At the HSE06 level, SiTe8V4 [F-43m] shows a calculated gap of one spin of 0.57 eV.
According to HSE06, SrCrN3 [Cmcm] has a calculated gap of one spin of 1.21 eV.
At the HSE06 level, NaMn3V4O12 [C2/m] shows a calculated gap of one spin of 4.31 eV.
According to HSE06, FeMnSi [P3m1] has a calculated gap of one spin of 1.12 eV.